DFT results

Crystal	Space group	Functional	Result
Nb2Se	P4/nmm, tetragonal	r2SCAN+rVV10	mean Bader basin volume (Nb) 16.6 Å³; mean Bader basin volume (Se) 23.9 Å³
YHf2Sn	Cmcm, orthorhombic	r2SCAN	states at Fermi level with spin-orbit coupling 0.53 per eV per atom
Na2Ni2NpTe4	C2/m, monoclinic	r2SCAN+rVV10	mean Bader charge (Na) 0.86 e; mean Bader charge (Ni) 0.15 e; mean Bader charge (Np) 1.58 e; mean Bader charge (Te) -0.90 e
Nb4V2Zn3C3	C2/c, monoclinic	r2SCAN	states at the Fermi level 0.37 per eV per atom
chalcomenite (CuSeO3·2H2O)	-	r2SCAN+U	field gradient Vzz (Cu) -17.5 ×10²¹ V/m²; field gradient's asymmetry (Cu) 0.04; quadrupole coupling size (Cu) 92.9 MHz; highest NQR line (Cu) 46.5 MHz; field gradient Vzz (Se) -35.2 ×10²¹ V/m²; field gradient's asymmetry (Se) 0.01
Co2ZnGa	I4/mmm, tetragonal	r2SCAN	plasma frequency 4.00 eV; rms Fermi velocity 3.69 ×10⁵ m/s; resistivity times mean free path 11.9 ×10⁻¹⁶ Ω m²; lowest plasma frequency 3.60 eV; highest plasma frequency 4.18 eV; resistivity times mean free path along best axis 10.4 ×10⁻¹⁶ Ω m²
W2Fe3Ir4	C2/m, monoclinic	r2SCAN	site moments (W) -0.25 μB
SrAu2Sn3	C2/m	r2SCAN	field gradient Vzz (Sr) 3.48 ×10²¹ V/m²; field gradient's asymmetry (Sr) 0.05; quadrupole coupling size (Sr) 25.7 MHz; highest NQR line (Sr) 4.28 MHz
C12H9CdCl2N3	P-1, triclinic	r2SCAN+SOC	valence spin splitting 0.00 meV; valence spin splitting coefficient α 0.00 eV Å; conduction spin splitting 0.00 meV; conduction spin splitting coefficient α 0.00 eV Å
La3Ni3Ga2	Cmcm, orthorhombic	r2SCAN	magnetisation 0.021 T; spin polarisation at Fermi level 12 %
Ho2Pt9Ge3	C2/c	r2SCAN	nearest neighbours (Pt–Ge) 2.45 Å; nearest neighbours (Ho–Pt) 2.93 Å
NbRhAuZn	P4mm, tetragonal	r2SCAN	computed band gap 0.00 eV